DFT results

Formula	Space group	System	Theory	Remark	Surface energy [J m-2]
B37N35	Cm	(100) surface	DFT (r2SCAN)	may be polar	3.73
GePt4	Cmmm, #65	(111) surface plane	DFT (r2SCAN)	-	1.52